* chalcopyrite BeGeP2: Boltzmann equation in r2SCAN+rVV10 coherence fraction κC/(κP + κC) at 300 K from r2SCAN BTE calculations 0.35 %, highest-to-lowest directional ratio of lattice thermal conductivity κl at 300 K obtained by solving the BTE with r2SCAN force constants 1.04, 300 K lattice thermal conductivity (LTC) in the lowest-κ direction from r2SCAN Boltzmann transport calculations 65.93 W m-1 K-1, r2SCAN BTE mode-averaged phonon linewidth normalized by frequency at 300 K 0.21 %, direction-averaged lattice contribution to the thermal conductivity at 300 K from Boltzmann transport theory at the r2SCAN level 66.90 W m-1 K-1
* alpha-As2BaZn2 (Pnma, No. 62): Boltzmann equation in r2SCAN coherence fraction κC/(κP + κC) at 300 K from r2SCAN BTE calculations 7.35 %, r2SCAN anisotropy ratio (max/min) of the lattice thermal conductivity κL at 300 K 1.7, r2SCAN phonon thermal conductivity κph in the direction of poorest heat conduction at 300 K 1.73 W m-1 K-1, average frequency-normalised phonon broadening at 300 K at the r2SCAN level 1.9 %, direction-averaged lattice contribution to the thermal conductivity at 300 K from Boltzmann transport theory at the r2SCAN level 2.20 W m-1 K-1
* ilmenite-type O3SnZn (R-3, No. 148): Boltzmann equation in r2SCAN coherence fraction κC/(κP + κC) at 300 K from r2SCAN BTE calculations 5.00 %, highest-to-lowest directional ratio of lattice thermal conductivity κl at 300 K obtained by solving the BTE with r2SCAN force constants 1.29, 300 K lattice thermal conductivity (LTC) in the lowest-κ direction from r2SCAN Boltzmann transport calculations 5.88 W m-1 K-1, r2SCAN BTE mode-averaged phonon linewidth normalized by frequency at 300 K 2.30 %, average κL (r2SCAN, 300 K) 7 W m-1 K-1
* CuGePS (R3m): Boltzmann equation in r2SCAN+rVV10 coherence fraction κC/(κP + κC) at 300 K from r2SCAN BTE calculations 0.00 %, r2SCAN BTE mode-averaged phonon linewidth normalized by frequency at 300 K 1.10 %
* BeHg2Te3 (Cmc21, No. 36): Boltzmann equation in r2SCAN coherence fraction κC/(κP + κC) at 300 K from r2SCAN BTE calculations 10.95 %, highest-to-lowest directional ratio of lattice thermal conductivity κl at 300 K obtained by solving the BTE with r2SCAN force constants 1.30, 300 K lattice thermal conductivity (LTC) in the lowest-κ direction from r2SCAN Boltzmann transport calculations 0.64 W m-1 K-1, r2SCAN BTE mode-averaged phonon linewidth normalized by frequency at 300 K 4.71 %, average κL (r2SCAN, 300 K) 0.737 W m-1 K-1
* BiTaO4 (Pnna): Boltzmann equation in r2SCAN coherence fraction κC/(κP + κC) at 300 K from r2SCAN BTE calculations 16.76 %, highest-to-lowest directional ratio of lattice thermal conductivity κl at 300 K obtained by solving the BTE with r2SCAN force constants 1.34, 300 K lattice thermal conductivity (LTC) in the lowest-κ direction from r2SCAN Boltzmann transport calculations 3.14 W m-1 K-1, r2SCAN BTE mode-averaged phonon linewidth normalized by frequency at 300 K 2.78 %, average κL (r2SCAN, 300 K) 3.5 W m-1 K-1
* CaV2O6 (C2/m): Boltzmann equation in r2SCAN coherence fraction κC/(κP + κC) at 300 K from r2SCAN BTE calculations 10.91 %, r2SCAN anisotropy ratio (max/min) of the lattice thermal conductivity κL at 300 K 3.56, r2SCAN phonon thermal conductivity κph in the direction of poorest heat conduction at 300 K 1.88 W m-1 K-1, average frequency-normalised phonon broadening at 300 K at the r2SCAN level 3.7 %, direction-averaged lattice contribution to the thermal conductivity at 300 K from Boltzmann transport theory at the r2SCAN level 4.01 W m-1 K-1
* Bi2Te2S (R-3m): Boltzmann equation in r2SCAN+rVV10 (remark: relaxed again to a volume 8% larger than its try's) coherence fraction κC/(κP + κC) at 300 K from r2SCAN BTE calculations 5.00 %, highest-to-lowest directional ratio of lattice thermal conductivity κl at 300 K obtained by solving the BTE with r2SCAN force constants 3.88, 300 K lattice thermal conductivity (LTC) in the lowest-κ direction from r2SCAN Boltzmann transport calculations 0.74 W m-1 K-1, r2SCAN BTE mode-averaged phonon linewidth normalized by frequency at 300 K 2.80 %, direction-averaged lattice contribution to the thermal conductivity at 300 K from Boltzmann transport theory at the r2SCAN level 2.16 W m-1 K-1
* BaTe3 (P-421m): Boltzmann equation in r2SCAN coherence fraction κC/(κP + κC) at 300 K from r2SCAN BTE calculations 13.23 %, highest-to-lowest directional ratio of lattice thermal conductivity κl at 300 K obtained by solving the BTE with r2SCAN force constants 1.17, 300 K lattice thermal conductivity (LTC) in the lowest-κ direction from r2SCAN Boltzmann transport calculations 0.59 W m-1 K-1, r2SCAN BTE mode-averaged phonon linewidth normalized by frequency at 300 K 3.65 %, average κL (r2SCAN, 300 K) 0.622 W m-1 K-1
* Cu2Ga2Se3S (C2): Boltzmann equation in r2SCAN coherence fraction κC/(κP + κC) at 300 K from r2SCAN BTE calculations 1.00 %, highest-to-lowest directional ratio of lattice thermal conductivity κl at 300 K obtained by solving the BTE with r2SCAN force constants 1.11, 300 K lattice thermal conductivity (LTC) in the lowest-κ direction from r2SCAN Boltzmann transport calculations 6.76 W m-1 K-1, r2SCAN BTE mode-averaged phonon linewidth normalized by frequency at 300 K 2.10 %, average κL (r2SCAN, 300 K) 7.02 W m-1 K-1
* La3YO6 (Ia-3): Boltzmann equation in r2SCAN coherence fraction κC/(κP + κC) at 300 K from r2SCAN BTE calculations 9.61 %, highest-to-lowest directional ratio of lattice thermal conductivity κl at 300 K obtained by solving the BTE with r2SCAN force constants 1.00, 300 K lattice thermal conductivity (LTC) in the lowest-κ direction from r2SCAN Boltzmann transport calculations 6.42 W m-1 K-1, average frequency-normalised phonon broadening at 300 K at the r2SCAN level 2.1 %, direction-averaged lattice contribution to the thermal conductivity at 300 K from Boltzmann transport theory at the r2SCAN level 6.42 W m-1 K-1
* Ga2OSc4 (I4/mmm, No. 139): Boltzmann equation in r2SCAN coherence fraction κC/(κP + κC) at 300 K from r2SCAN BTE calculations 2.28 %, average frequency-normalised phonon broadening at 300 K at the r2SCAN level 1.3 %